Simulation summary

copper containing trace antimony at 337 °C under an applied +1 GPa
functional: PBEsol barriers and modes in the five-frequency model
remark: positive pressure is hydrostatic tension
log₁₀ solute diffusivity (cm²/s): -15.79